Task: estimate the r²SCAN result for CoNi3Ge2Si2 (space group Pmm2) (-2.4% uniaxial strain along [010]).
Answer: largest Ni–ligand distance in the first coordination shell 2.709 Å and average transverse strain 1.286 %

Task: estimate the PET-OMat-S (machine-learned potential) result for In₂Ga₂As₃Bi (space group P3m1, trigonal).
Answer: K_0 43 GPa

Q: What does PBEsol give for Ti3Al5 (space group Pmmm) (+3% biaxial strain in the (010) plane)?
A: The lattice parameter a is 3.998 Å, the unit cell dimension b is 3.907 Å, the unit-cell edge length c is 8.297 Å, the volumetric mass density is 3.568 g/cm^3, the mean nearest-neighbor separation is 2.780 Å and the min. Al–1NN distance is 2.758 Å.

Task: estimate the LDA result for Hf2TiSiO8 (space group I-4m2).
Answer: m_e* 1.62 mₑ